First-principles data

We ran r2SCAN+rVV10+SOC on LaPdSi in P63/mmc and found that its energy of formation is -0.97 eV/atom.
When the (101) surface of Y2Sb in P4/nmm (11.7 Å film) is calculated with GGA-PBEsol, the work function is 2.85 eV.
We ran HSE06+D3 on a 2D slab of HfNAt in Pmmn, No. 59 (layer count 1) and found that its electron affinity is 3.57 eV.
When Cd substituting for Ga in Y3GaO in Cmcm (1 in 6) is calculated with r²SCAN, the substitution energy is 0.87 eV.
When the (101) LaInOSe$_2$ surface in P4/nmm, No. 129 (7.8 Å thick film) is calculated with HSE, the computed smallest direct gap is 2.336 eV.
We ran GGA-PBEsol on Ni3Cu2Ga in Cmmm and found that its density of states within about 0.4 eV of the Fermi level is 0.713 states/eV per atom.
When Ba$_4$Se$_3$Te in I4/mmm, No. 139 is calculated with vdW-DF-C09, the shear modulus (Hill average) is 22.13 GPa, the Young's modulus (Hill average) is 55.99 GPa, the elastic constant C11 is 97.82 GPa, the elastic constant C12 is 10.65 GPa, the elastic constant C13 is 10.67 GPa and the elastic constant C33 is 97.36 GPa.
When a substitutional Tl impurity at the Sn site (Tl$_{\mathrm{Sn}}$) (next to 1 Ge, 1 Si and 2 Sn) in SnGe$_2$Si$_4$ in P1, No. 1 (1 in every 4 substituted) is calculated with mBEEF, the density of states within about 0.4 eV of the Fermi level is 0.041 states/eV per atom.
We ran HSE on neutral antisite Ni on the Pt sublattice (Ni$_{\mathrm{Pt}}$) (site 2 of 4) in TiPt$_4$Ni$_3$Si$_8$ in Pm, No. 6 (32-site supercell, all Δμ = 0 relative to the elemental phases) (remark: doubtful: it includes the strain energy of another functional's geometry) and found that its defect formation energy is 0.77 eV.
We ran r2SCAN-L on the (10$\bar{1}$0) Zr$_3$Co$_2$PtAl$_3$ surface in P$\bar{6}$2m, No. 189 (18.0 Å thick film) and found that its work function is 3.74 eV.
When Co$_2$GaAl in Fm$\bar{3}$m, No. 225 is calculated with HSE, the computed band gap is 0.00 eV.
When the (11-20) surface of MgBiO3 in R-3 (5.6 Å film) is calculated with MS0, the electron affinity is 4.72 eV.
When Ga$_6$AsP$_5$ in R3, No. 146 is calculated with HSE, the onset of strong absorption (10 per μm) is 3.300 eV, the reflectance at 589 nm is 28.22 %, the refractive index at 589 nm is 3.267, the extinction coefficient at 589 nm is 0.001, the refractive index at 193 nm is 2.053 and the extinction coefficient at 193 nm is 3.169.
When Ni$_4$CuIn in F$\bar{4}$3m, No. 216 is calculated with PBEsol+DMFT (remark: not the ground state), the largest lasting moment of a d shell in the paramagnet is 0.150 μB and the largest instantaneous moment of a d shell is 1.001 μB.
When BaAu$_2$Sn in R$\bar{3}$m, No. 166 is calculated with HSE, the density of states within about 0.4 eV of the Fermi level is 0.344 states/eV per atom.
When Zn substituting for Al in In5AlN5As in P3m1 (1 in 4) is calculated with HSE (remark: doubtful: the moment doesn't fit the electron count, so bands are partly filled on this k-mesh), the computed gap between filled and empty levels is 0.000 eV, the net spin moment of the cell is 0.500 μB and the largest spin moment on one atom is 0.169 μB.